First-principles data

compound; system; theory; remark; desorption energy of the product molecule [eV]
α-cristobalite SiO2(101) with a single-silanol density of 4.9 × 10^14 cm⁻²; "etch step (*O)2(*S)SiF + HF(g) + H2O(g) → (*O)(*S)SiF2 + *OH + H2O(g) (HF breaking the Si-O back bond, with H2O as the proton's relay; S in place of one of the site's O neighbours), 1.63 nm^2 surface supercell"; rev-vdW-DF2//r2SCAN+rVV10; "not checked against measurements; a better way to the gas may need less"; 0.37